Calculated properties

Q: What does PBE give for hcp indium?
A: The bulk modulus is 33 GPa.
Experiment gives In (I4/mmm) a bulk modulus of 42 GPa.

Q: What does PET-MAD-S 1.6 (machine-learned potential) give for Mg4SSeTe2 [Cm, No. 8]?
A: The bulk modulus is 43 GPa.